{"compound": "PdEuGe", "space_group": "P21/c, #14", "method": "r²SCAN", "ΔH_f [eV atom⁻¹]": -0.84}
{"compound": "CdNi4Sm", "space_group": "F-43m, #216", "method": "PBEsol", "ΔH_f [eV atom⁻¹]": -0.33}
{"compound": "Lu2HgF8", "space_group": "Cm", "method": "HSE06", "ΔH_f [eV atom⁻¹]": -3.44}
{"compound": "Sr3Ni2O6", "space_group": "I4/mmm", "method": "r²SCAN+U", "ΔH_f [eV atom⁻¹]": -2.15}
{"compound": "TaK3Te4", "space_group": "I-43m, #217", "method": "r²SCAN", "ΔH_f [eV atom⁻¹]": -0.96}
{"compound": "Au3SeCl", "space_group": "R3m, #160", "method": "r²SCAN+rVV10", "ΔH_f [eV atom⁻¹]": -0.01}
{"compound": "Ni3Mg2P", "space_group": "R-3m, #166", "method": "r²SCAN", "ΔH_f [eV atom⁻¹]": -0.48}
{"compound": "MgH2P2O5", "space_group": "Pm, #6", "method": "PBE", "ΔH_f [eV atom⁻¹]": -1.83}
{"compound": "Sc2KF7", "space_group": "Cmmm, #65", "method": "r²SCAN", "ΔH_f [eV atom⁻¹]": -4.02}
{"compound": "NiMnC2O6", "space_group": "R-3, #148", "method": "r²SCAN+U", "ΔH_f [eV atom⁻¹]": -1.68}
{"compound": "NaAlS2", "space_group": "I4/mcm", "method": "r²SCANh", "ΔH_f [eV atom⁻¹]": -1.40}
{"compound": "KBiHf2O6", "space_group": "Pmn21", "method": "PBE", "ΔH_f [eV atom⁻¹]": -2.62}
{"compound": "CrAsO4", "space_group": "P21/c, #14", "method": "r²SCAN+U+rVV10", "ΔH_f [eV atom⁻¹]": -1.85, "expt.": "CrAsO4 (phase not stated): formation enthalpy = -1062.1 kJ/mol (298.15 K)"}
{"compound": "WCl3", "space_group": "C2/m, #12", "method": "r²SCAN+U+rVV10", "ΔH_f [eV atom⁻¹]": -1.08}
{"compound": "TiSi", "space_group": "Pm-3m, #221", "method": "PBE", "ΔH_f [eV atom⁻¹]": -0.27, "expt.": "TiSi (orthorhombic, Pnma): formation enthalpy = -39.2 kcal/mol"}
{"compound": "TaTi2", "space_group": "I4/mmm, #139", "method": "PBE", "ΔH_f [eV atom⁻¹]": 0.09}